DFT results

MgO (Fm-3m), Al on Mg's site next to interstitial H, charge +1, spin 1/2, about Cs symmetry, nucleus: Mg with 1 H at 1.84 Å and 6 O at 2.03 to 2.43 Å, 1.84 Å from the atom with the most spin by DD-PBE0 on HSE06 geometries (remark: this charge is never the stable one) → C$_Q$(²⁵Mg) 3.88 MHz, spin-up minus spin-down electron count in the atom's Voronoi cell 0.002 electrons